Simulation summary

compound  symmetry  case  theory  remark  result
Mg2Pt4Pd2B  I4/mmm, No. 139  -  LDA  -  density of electronic states g(E) within roughly 0.2 eV on either side of the Fermi level 0.520 states/eV per atom
MoSSe  P21/m  -  rVV10  -  density of electronic states g(E) within roughly 0.2 eV on either side of the Fermi level 0.296 states/eV per atom
AgInTe2  R-3m  on the lattice of AgBiTe2  PBEsol  doubtful  density of electronic states g(E) within roughly 0.2 eV on either side of the Fermi level 0.555 states/eV per atom
V3Cu2  I4/mmm  -  r2SCAN+SOC  -  density of electronic states g(E) within roughly 0.2 eV on either side of the Fermi level 0.701 states/eV per atom
BaPt2Li4  I4/mmm, No. 139  -  HSE03  -  density of electronic states g(E) within roughly 0.2 eV on either side of the Fermi level 0.419 states/eV per atom
Cd4Pd2GaAl  P-6m2, No. 187  lattice fixed to that of Mg4Pd2GaAl  optB86b-vdW  -  density of electronic states g(E) within roughly 0.2 eV on either side of the Fermi level 0.231 states/eV per atom
Mn  R-3m  -2% biaxial strain in the (0001) plane  r2SCAN  -  density of electronic states g(E) within roughly 0.2 eV on either side of the Fermi level 1.281 states/eV per atom; average band velocity magnitude at EF 3.095 10⁵ m/s; strain energy 17.89 meV per atom; mean in-plane normal stress in the tension-positive convention -14.35 GPa
MgYSn2  I4/mmm, No. 139  -  r2SCAN  -  density of electronic states g(E) within roughly 0.2 eV on either side of the Fermi level 0.424 states/eV per atom; average band velocity magnitude at EF 6.825 10⁵ m/s; intraband plasma frequency ωp (isotropic average) 5.448 eV; in-plane Drude plasma frequency 5.577 eV; Drude plasma frequency for light polarized along c 5.181 eV; ρ × λ (directional average) 13.36 10⁻¹⁶ Ω m²
PdCu3  I4/mmm, No. 139  -  r2SCAN+SOC  -  density of electronic states g(E) within roughly 0.2 eV on either side of the Fermi level 0.317 states/eV per atom; average band velocity magnitude at EF 8.254 10⁵ m/s
VRu3  P63/mmc, No. 194  -  mBEEF  -  density of electronic states g(E) within roughly 0.2 eV on either side of the Fermi level 1.344 states/eV per atom
LaTi2Ga2  I4/mmm, No. 139  lattice fixed to that of LaSc2Ga2  PBEsol  -  density of electronic states g(E) within roughly 0.2 eV on either side of the Fermi level 1.073 states/eV per atom; spin polarisation in the vicinity of the Fermi level 13.40 %; maximum local spin moment 0.735 μ_B
AgBrCl  P21/m, No. 11  ε_[010] = -1%, uniaxial  rVV10  -  density of electronic states g(E) within roughly 0.2 eV on either side of the Fermi level 0.703 states/eV per atom; strain energy 0.312 meV per atom; axial stress under uniaxial loading (tensile positive) -0.390 GPa
Pb2Te3  R-3m, No. 166  -  HSE06  -  density of electronic states g(E) within roughly 0.2 eV on either side of the Fermi level 0.708 states/eV per atom
Ga4BAs3Sb2  R3m, No. 160  lattice fixed to that of Al4BAs3Sb2  SG4  -  density of electronic states g(E) within roughly 0.2 eV on either side of the Fermi level 0.072 states/eV per atom
Zr4GaGeC2  P-6m2  -  r2SCAN  -  density of electronic states g(E) within roughly 0.2 eV on either side of the Fermi level 0.335 states/eV per atom
Ir2RhAg  Pmm2, No. 25  -  LDA  -  density of electronic states g(E) within roughly 0.2 eV on either side of the Fermi level 1.063 states/eV per atom; average band velocity magnitude at EF 3.419 10⁵ m/s